Simulation summary

RPBE predicts that Sc2Ir5AlB2 (P4/mbm) (compare: mixture) has a volume calculated with the RPBE functional of 13.69 A^3/atom and an E_form (GGA-RPBE) of -0.899 eV/atom.
RPBE predicts that Ir₂Zn₃Sn₅ (C2/c, No. 15) (compare: mixture) has a volume calculated with the RPBE functional of 22.15 A^3/atom and an E_form (GGA-RPBE) of -0.194 eV/atom.
RPBE predicts that Mg2VO4 (Cm) (compare: mixture) has a volume calculated with the RPBE functional of 11.54 A^3/atom, an E_form (GGA-RPBE) of -2.307 eV/atom and a maximum local magnetic moment (RPBE) of 0.84 μB.
RPBE gives TiTa2VCr5 (P-3m1) (compare: elements) a volume calculated with the RPBE functional of 14.22 A^3/atom and an E_form (GGA-RPBE) of -0.133 eV/atom.
RPBE gives Li₃WO₄(OH) (P1̄, No. 2) (compare: mixture) a volume calculated with the RPBE functional of 10.70 A^3/atom and an E_form (GGA-RPBE) of -1.906 eV/atom.
RPBE predicts that Nb₂MoSi₂ (P4/mbm, No. 127) (compare: mixture) has a volume calculated with the RPBE functional of 15.71 A^3/atom and an E_form (GGA-RPBE) of -0.543 eV/atom.
RPBE predicts that LiZn₂ScS₄ (P3m1, No. 156) (compare: mixture) has a volume calculated with the RPBE functional of 19.95 A^3/atom and an E_form (GGA-RPBE) of -1.219 eV/atom.